DFT results

Q: What does revPBE give for the (111) surface plane of fcc gold (9.4 Å slab)?
A: The electronic DOS in a window of about ±0.2 eV centered on the Fermi energy is 0.315 states/eV per atom.

Q: What does DFT-PBEsol give for the (110) surface of MgLuYAl [F-43m] (5.1 Å film)?
A: The electronic DOS in a window of about ±0.2 eV centered on the Fermi energy is 1.416 states/eV per atom.

Q: What does DFT-PBEsol give for the (111) surface of Co [Fm-3m] (8.0 Å film)?
A: The electronic DOS in a window of about ±0.2 eV centered on the Fermi energy is 0.780 states/eV per atom, the spin polarization near the Fermi level is -61.80 % and the maximum local spin moment is 1.670 μB.

Task: estimate the LDA (VWN) result for a 2D slab of NiTe (nickel(II) telluride) [R-3m] (1 monolayer).
Answer: electronic DOS in a window of about ±0.2 eV centered on the Fermi energy 0.818 states/eV per atom

Q: What does DFT-PBEsol give for the (101) surface of TiSb2 [I4/mcm] (6.5 Å film)?
A: The electronic DOS in a window of about ±0.2 eV centered on the Fermi energy is 0.679 states/eV per atom.

Q: What does DFT (LDA) give for the (100) surface plane of Co1 Ni2 Si6 [Immm] (3.8 Å slab) (remark: doubtful)?
A: The electronic DOS in a window of about ±0.2 eV centered on the Fermi energy is 0.343 states/eV per atom.

Q: What does PW91 give for the (11-20) surface plane of ordered W0.5Mo0.5N [P63/mmc] (7.2 Å slab)?
A: The electronic DOS in a window of about ±0.2 eV centered on the Fermi energy is 0.581 states/eV per atom.

Task: estimate the DFT (LDA) result for the (100) surface plane of Co1 Fe1 Ni1 [Imm2] (6.0 Å slab) (remark: doubtful).
Answer: electronic DOS in a window of about ±0.2 eV centered on the Fermi energy 1.173 states/eV per atom and spin polarization near the Fermi level -59.45 %

Task: estimate the DFT (LDA) result for the (100) surface of NiAl5 [C2/m] (6.7 Å film).
Answer: electronic DOS in a window of about ±0.2 eV centered on the Fermi energy 0.466 states/eV per atom

Task: estimate the DFT (r2SCAN) result for the (10-10) surface plane of Nb1 Re1 Si1 [P-62m] (5.9 Å slab).
Answer: electronic DOS in a window of about ±0.2 eV centered on the Fermi energy 0.858 states/eV per atom

Q: What does DFT-PBE give for the (110) surface plane of Mn1 Ni1 O2 [P4/mmm] (6.5 Å slab) (remark: not the ground state; doubtful)?
A: The electronic DOS in a window of about ±0.2 eV centered on the Fermi energy is 0.346 states/eV per atom and the spin polarization near the Fermi level is -9.16 %.

Task: estimate the DFT-PBE result for As2 Mo1 Nb1 [Imm2].
Answer: electronic DOS in a window of about ±0.2 eV centered on the Fermi energy 0.489 states/eV per atom and mean Fermi velocity ⟨vF⟩ 4.188 10⁵ m/s